DFT results

Ge7 O32 Pd1 V8 (space group Fmm2, No. 42)
functional: r2SCAN+U
cell volume per atom: 9.6 Å3/atom